First-principles data

Sb<sub>2</sub>Si<sub>2</sub>Te<sub>5</sub> (P-3m1, #164)
functional: r2SCAN+D4
bulk modulus B<sub>0</sub>: 34 GPa

CaY2Ge4O12 (Cmme)
functional: r²SCAN
density: 4.57 g cm⁻³
E<sub>compound</sub> − E<sub>competing</sub> phases: 14 meV/atom
E<sub>coh</sub> per atom: 5.75 eV/atom

GaZr<sub>3</sub>C (Cmcm, #63)
functional: r²SCAN
heat of formation: -0.78 eV/atom

VCuF<sub>6</sub> (P-1, #2)
functional: Boltzmann equation in r2SCAN
relative coherence contribution to the lattice thermal conductivity at 300 K (BTE, r2SCAN): 9.24 %
mean relative phonon linewidth at 300 K (r2SCAN): 3.4 %

(010) AlYN<sub>2</sub> surface (Pmc2<sub>1</sub>, #26)
functional: r²SCAN
surface energy γ: 1.60 J/m²

Nb<sub>2</sub>Ti<sub>2</sub>SrO<sub>6</sub> (P4/mmm, #123)
functional: r²SCAN
V/N: 12.2 Å^3/atom

In<sub>5</sub>RhY (P4/mmm, #123)
functional: r²SCAN
bulk modulus B<sub>0</sub>: 79 GPa

Ba<sub>3</sub>ThSe<sub>7</sub> (barium thorium selenide) (Imm2)
functional: AMSET without the carriers' screening of phonons (r2SCAN's bands fitted to HSE06's, with spin-orbit coupling)
AMSET-calculated electron mobility μ<sub>e</sub> at 300 K: 22 cm²/Vs
peak n-type thermoelectric power factor S²σ at 300 K from AMSET: 5.4 μW/(cm K²)
AMSET thermopower at n = 10¹⁹ cm⁻³ and T = 300 K: -322 μV K⁻¹
maximum n-type thermoelectric figure of merit at 300 K for an assumed κ<sub>L</sub>: 0.15
AMSET-calculated n-type mobility at 300 K along the axis with the second-highest mobility: 9 cm²/Vs
Fröhlich scattering rate for electrons in the pristine material at 300 K: 188.5 per ps

Mo<sub>2</sub>Si (I4/mcm, #140)
functional: phonons alone in r2SCAN, at 300 K
electronic mean free path ℓ at T = 300 K from r²SCAN, with any spin–orbit coupling correction included: 3.1 nm
phonon contribution to the electrical resistivity at 300 K: 35.50 uOhm cm

magnesium indium telluride (MgIn<sub>2</sub>Te<sub>4</sub>) (I-4, #82)
functional: HSE06
V/N: 36.1 Å^3/atom

InRh<sub>2</sub>Ge (P2<sub>1</sub>/c, #14)
functional: r2SCAN+rVV10
shear modulus: 47 GPa
E: 126 GPa

In<sub>2</sub>Pt<sub>2</sub>Sc (P-3m1, #164)
functional: r2SCAN+rVV10
bulk modulus B<sub>0</sub>: 132 GPa

ZnHgMg<sub>2</sub>Se<sub>4</sub> (I-42m, #121)
functional: HSE06
theoretical direct band gap: 2.14 eV

AgRh<sub>2</sub>Ba<sub>6</sub> (P-31m, #162)
functional: r²SCAN
remark: the magnetic order is undecided
site magnetic moment (max.): 0.01 Bohr magnetons
magnetic polarization J: 0.01 T
abs(P(E<sub>F</sub>)): 28 %

PbSn4Te5 (I4/mmm)
functional: r2SCAN+rVV10
heat of formation: -0.33 eV/atom

Al<sub>3</sub>AuTa<sub>2</sub> (P6<sub>3</sub>/mmc, #194)
functional: r2SCAN, from the Fermi surface
mean free-carrier plasma frequency ω<sub>pl</sub>: 2.68 eV